PET-OMAD-S (machine-learned potential) predicts that PdAu2In3Sn (P-1) (remark: doubtful: the cell and its end members may not have kept one structure) has a mixing energy relative to PdAu2Sn4 and PdAu2In4 in the C2/m structure of -1.816 meV atom⁻¹.